MgIn2Se2Te2 (space group C2) by DFT-LDA -> calculated band gap 1.0 eV
Mo4C3 (space group R3m) by HSE12 -> N(E) within ~0.2 eV of E_F 0.341 states/eV per atom
Cs4Cl3Br (space group Pm-3m), neutral Cs vacancy (next to 2 Br and 4 Cl), 32-atom cell by r²SCAN -> avg. 1NN radial relaxation around the defect (+ outward, − inward) 0.152 Å, maximum displacement of a host atom from its unrelaxed position 0.205 Å
PbSn2Se2Te (space group P3m1), (11-20) surface, 8.6 Å film by HISS+SOC -> CBM depth below vacuum 3.7 eV
Na5InS4 (space group P21/m), Sn substituting for In, 1 in 4 by DD-r2SCANH -> calculated max. energy gap near E_F 2.003 eV, calculated highest occupied to lowest unoccupied eigenvalue gap 1.596 eV, total spin moment per cell 1 μB, maximum site-projected spin moment 0.173 μB
MoRh3Al2(110) slab (space group P4/mmm), t_film = 8.1 Å by r2SCAN+rVV10 -> N(E) within ~0.2 eV of E_F 0.558 states/eV per atom
CaY2Te3, (010) film, about 9 Å thick by DFT-LDA -> electron work function 3.1 eV
TaAu5(100) slab (space group C2/m), t_film = 11.9 Å by SCAN+rVV10 -> N(E) within ~0.2 eV of E_F 0.377 states/eV per atom